Simulation summary

## amorphous phase of InGaZnO4 (270 K/ps quench), O atom (bonded to 2 In and 1 Ga at 1.78 to 2.11 Å), defect-free, melt-quenched sample 7
HSE06 on r2SCAN geometries results
remark: such values missed their lab check; a learned potential made the glass
C_Q (e²qQ/h) of ¹⁷O: 5.29 MHz

## a-InGaZnO (In:Ga:Zn = 1:1:2), In atom (neighbours O at 2.11, 2.14, 2.21, 2.24, 2.31 and 2.40 Å; nearest metal Zn at 2.90 Å; 3.91 Å from the defect) at an O vacancy (charge +1; the missing O was bonded to 2 In and 2 Zn; nearest metals Zn at 2.0 Å, In at 2.1 Å, In at 2.3 Å, Zn at 2.4 Å and In at 3.2 Å)
HSE06 on r2SCAN geometries results
remark: not checked against measurements; a learned potential made the glass; this method's Ga and In couplings were 30 to 70% too small in two measured radicals; the isotropic part lacks core polarization; this form is never the stable one in HSE06
¹¹⁵In isotropic hyperfine coupling constant: 101 MHz
smallest-magnitude eigenvalue of the In-115 hyperfine matrix: 100 MHz
principal value of A(¹¹⁵In) with the second-largest magnitude: 100 MHz
A_max(¹¹⁵In) (hyperfine principal value of largest magnitude): 104 MHz

## wurtzite AlN with Mg on 25% of the cation sites and Ta on 12.5% of the cation sites, (0001) film at -1% biaxial strain, one quasi-random Al30Mg12Ta6N48 cell
r2SCAN+rVV10 results
average Born dynamical charge of Al transverse to the c axis: 2.63 e
average Born effective charge of Al, ∥ c: 2.71 e
average Born dynamical charge of Ta transverse to the c axis: 3.78 e
average Born effective charge of Ta, ∥ c: 4.42 e
average Born dynamical charge of Mg transverse to the c axis: 1.82 e
average Born effective charge of Mg, ∥ c: 2.02 e

## Cl-covered Si(100)-p(2×1) with all dimers doubly occupied (one Cl per dimer Si), Ga atom (in C4H10Ga; bonded to 2 C, and to Cl of the surface) of reacted GaEt3 (split into C4H10ClGa (with Cl from the slab, with no bond to the surface) and C2H5 (on Si)), adsorbed at an areal density of 0.85/nm²
r2SCAN ΔSCF on r2SCAN+rVV10 geometries results
remark: its lab check passed, but had no case like this; its calibration, in a metal, may not carry over; other products may be lower
binding energy Eb of the gallium 2p3/2 level with respect to the vacuum level of the surface without adsorbates (calibrated to one measured line): 1122.62 eV

## reaction Mo((CH3)3CN)2(N(CH3)2)* → Mo((CH3)3CN)(N(CH3)2)* + (CH3)3CN* on Mo/N-terminated β-Mo2N(001)
rev-vdW-DF2 results
remark: this method puts whole depositions too far uphill; the program warned about an electronic state
ΔE of reaction with adsorbates at infinite separation: -0.05 eV

## Ti(CH3CH(CH2)CH3)F3* → Ti(CH3C(CH2)CH3)F3* + H* on the Al-terminated Al3Ti(110) surface
optB88-vdW//rev-vdW-DF2 results
remark: the same calculation in rev-vdW-DF2 missed its lab check; the barrier may be too low, as DFT didn't follow the whole path
activation barrier relative to the adsorbed reactant: 0.54 eV

## the reaction BH2N(CH3)2* → N(CH3)2* + BH2* on Mo(321)
harmonic transition-state theory on RPBE//rev-vdW-DF2 results
log10(kf/s⁻¹) at 200 °C: 5.5
log10(kf/s⁻¹) at 300 °C: 7.0
log10(kf/s⁻¹) at 400 °C: 8.0
log10 of the backward rate constant in site⁻¹ s⁻¹ at 300 °C and unit coverages: 0.1
log10 of the reaction probability per gas-surface collision at 300 °C: -0.1

## 180° (010) wall between ferroelectric domains of Pca21 orthorhombic ZrO2, locally Pbca wall with reversed tetragonal pattern and polar layers in register, biaxial strain -1% across the polar axis
HSE06 on r2SCAN+rVV10 geometries results
remark: not checked against measurements
domain-wall energy: -22.9 mJ/m²
coherent domain-wall motion barrier per step, with O kept in its cation tetrahedron: 401.1 mJ/m²

## MgO (space group Fm-3m), interstitial Pd
r2SCAN with HSE06 band edges results
remark: a lower state may be missing
highest stable defect charge state: 3 e
lowest thermodynamically stable charge state: 0.00 e

## gaseous CrMe⁻, quintet, anion of: methylchromium
B2GP-PLYP-D3(BJ)//ωB97X-D3(BJ) results
remark: spin-contaminated
septet electronic energy relative to the quintet: 0.19 eV

## orthorhombic HfO2 (space group Pca21, no. 29), Pd_i, in the most stable geometry along its diffusion pathway
r²SCAN results
remark: a rival form or path lies close; not checked against measurements
lowest eigenvalue of the elastic dipole tensor in charge state +2, with the Fermi level at the VBM (positive for lattice expansion): 18.1 eV
intermediate principal value of the force dipole tensor (elastic dipole, positive for dilation of the crystal) in the +2 charge state, EF at the valence band top: 21.2 eV
P1 in the +2 charge state for EF = Ev (elastic dipole principal values ordered P1 ≥ P2 ≥ P3, positive for dilatation of the crystal): 36.2 eV

## α-cristobalite SiO2(101) with 4.9 Q3 silanols (single Si-OH) per nm², reaction O-H* + B(OEt)3 → O-B(OEt)2* + EtOH (first ligand exchange), surface supercell of 1.63 nm²
r2SCAN+rVV10 results
ZPE shift of the forward reaction barrier, from the adsorbed state: -0.11 eV
ZPE contribution to the saddle-point energy relative to the separated reactants: -0.13 eV
ZPE correction to the adsorption energy of the unreacted adsorbed state: -0.02 eV
ZPE contribution to the overall reaction energy, with reactants and products both at infinite separation: -0.02 eV

## amorphous Al2O3 surface with an OH density of 7.2 nm⁻², tetrakis(dimethylamido)hafnium adsorbed on a full inhibitor layer of acetic acid (bound by AcOH + OH* → C2H3O2* + H2O; 5.4 per nm²), less one molecule per cell,, supercell area of 1.11 nm²
rev-vdW-DF2//r2SCAN+rVV10 results
remark: not checked against measurements; one patch of a glass that a learned potential made; the reference layer relaxed to a lower form; the slab has a lower form
molecular E_ads, negative for exothermic adsorption: -0.88 eV

## gas-phase silylation reaction MoOCl3 + SiHCl3 → MoO(SiCl3)Cl2 + HCl
PW6B95-D3(BJ)//ωB97X-D3(BJ) results
remark: not checked against measurements
reaction enthalpy ΔHr (298 K): 57.5 kJ/mol

## rutile SnO2, Si_Sn, charge +1, spin 1/2, about C2v symmetry, nucleus: Si with 5 O at 1.74 to 1.82 Å, part of the defect, 2.13 Å from the atom with the most spin
HSE results
remark: the isotropic part lacks core polarization
isotropic part of the ²⁹Si hyperfine tensor: 9.57 MHz
A_dip(²⁹Si) (A∥ = A_iso + 2A_dip): -0.38 MHz

## gaseous Ta(OEt)3, name: triethoxotantalum
ωB97M-V//ωB97X-D3(BJ) results
ΔE_relax (cation, neutral geometry → cation geometry): -0.15 eV